NiO, nanosheet, on the lattice of CuO / rSCAN / magnetic moment: 0.64 μB/atom
MnInO₃ [R3m] / PBE (remark: not the ground state) / volume: 12.2 Å³/atom
TlInSSe [R3m] / PBEsol / shear modulus (Hill average): 22.95 GPa / Young's modulus (Hill average): 59.75 GPa / elastic constant C11: 83.84 GPa / elastic constant C12: 35.50 GPa / elastic constant C13: 35.79 GPa / elastic constant C33: 71.22 GPa
Hf₂SSe₂Te [P3m1], P3m1 order with 40% unlike pairs / PBE+D3(BJ) / volume: 24.5 Å³/atom
NaLi₂CuTiSe₄ [P4̄2m], -3% biaxial strain in the (001) plane / HSE06 / calculated band gap: 2.65 eV
Na3BiSe3 [P213] / PBE+D3(BJ) / calculated band gap: 1.84 eV
SnSi₂Ge₃ [Imm2], -2% uniaxial strain along [010] / LDA / energy relative to the unstrained cell: 3.901 meV/atom / uniaxial stress, positive in tension: -2.685 GPa
SrPdO₂ [P4/mmm], on the lattice of BaPdO2 / PBE / mean Fermi velocity: 2.242 10⁵ m/s / shear modulus (Hill average): 32.27 GPa / Young's modulus (Hill average): 82.74 GPa / elastic constant C11: 160.2 GPa / elastic constant C12: 99.79 GPa / elastic constant C13: 7.63 GPa
AgCuAl₃ [Cm], +2.4% uniaxial strain along [100], other dimensions held / PBEsol / density of states within about 0.2 eV of the Fermi level: 0.333 states/eV per atom / energy relative to the unstrained cell: 3.913 meV/atom / uniaxial stress, positive in tension: 3.160 GPa
BiTeCl [P6₃mc] / revPBE+D3(BJ) (remark: without LO-TO splitting) / highest zone-center phonon: 205 cm-1
Cu₇Zn [P2/m] / GFN1-xTB (tight binding) / volume: 14.7 Å³/atom
ordered Cd₀.₅Hg₀.₅S [R3m], +2.4% biaxial strain in the (0001) plane / HSE06@PBE / calculated smallest direct gap: 0.748 eV